Simulation summary

formula, symmetry, case, functional, remark, E_surf [J/m²]
LiPbI3, P21/m, (101) surface, r²SCAN+rVV10, -, 0.18
(10-11) Hf2ZnAl3 surface, "P63/mmc, no. 194", -, DFT-r2SCAN, -, 1.95
(02-21) LaMg2Ni9 surface, "R-3m, no. 166", -, DFT-r2SCAN, -, 1.77
(001) PtGa15Ge4Sb8Te4 surface, "Cm, no. 8", -, r²SCAN+rVV10, -, 0.74
Hf2TcOs, Fm-3m, (331) surface, DFT-r2SCAN, -, 2.94
(110) Ag2HgGeTe3Se surface, "Cm, no. 8", -, r²SCAN+rVV10, -, 0.36
ZrPdAl2, Cmcm, (170) surface, DFT-r2SCAN, -, 1.77
(013) Cd2GeP4 surface, "Pnma, no. 62", -, DFT-r2SCAN, -, 0.65
(0001) hexagonal TaSi2 surface, -, -, DFT-r2SCAN, -, 2.51
LiMg2Ag2, Cmcm, (041) surface, DFT-r2SCAN, -, 0.92
(100) Ba2CaTeO6 surface, "Fm-3m, no. 225", -, DFT-r2SCAN, -, 1.18
(01-18) ZnAlAsTe surface, "R3m, no. 160", -, r²SCAN+rVV10, -, 0.66
(311) Ca8N5 surface, "F-43m, no. 216", -, r²SCAN+rVV10, -, 0.85
(311) LiPdBi surface, "F-43m, no. 216", -, DFT-r2SCAN, -, 0.78
Ti2Ta4Nb5, P-1, (131) surface, DFT-r2SCAN, -, 2.39
(001) Ga2AlAsSe3 surface, "Cm, no. 8", -, DFT-r2SCAN, may be polar, 0.55
La4CoO8, Cmmm, (110) surface, DFT-r2SCAN, -, 0.83
(011) Cu2NiTeO6 surface, "Ibca, no. 73", -, r²SCAN+U, -, 1.21
(010) monoclinic Cu2GeS3 surface, -, -, r²SCAN+rVV10, -, 0.65
(20-21) C14 Ti2Ni3Si surface, -, -, DFT-r2SCAN, -, 2.43
(001) ScNi2Si2 surface, "I4/mmm, no. 139", non-spin-polarized, DFT-r2SCAN, -, 1.93
(112) Fe3Co4Ga surface, "P4/mmm, no. 123", -, DFT-r2SCAN, -, 2.51
Ta11RuSi24, C2, (11-1) surface, DFT-PBEsol, -, 2.23
(01-15) Ba4SrHf5O15 surface, "R-3m, no. 166", -, DFT-r2SCAN, -, 1.24
(01-2) BaGa2SiSe6 surface, "P1, no. 1", -, r²SCAN+rVV10, -, 0.60
(331) Ba2NiWO6 surface, "Fm-3m, no. 225", -, r²SCAN+U+rVV10, may be polar, 1.47
(311) Co2AuTe4 surface, "Fd-3m, no. 227", non-spin-polarized, r²SCAN+rVV10, -, 0.82
(100) alpha-Cs2MoO4 surface, "Pnma, no. 62", -, r²SCAN+rVV10, -, 0.38
(001) Mg4Hg11CoS16 surface, "I-42m, no. 121", -, r²SCAN+rVV10, -, 0.53
(0001) Sm2CuIn3 surface, "P3m1, no. 156", -, DFT-r2SCAN, -, 1.16
zinc-blende GeSi, F-43m, (210) surface, r²SCAN+rVV10, -, 1.54
(201) Pd5B2 surface, "C2/c, no. 15", -, DFT-r2SCAN, -, 1.69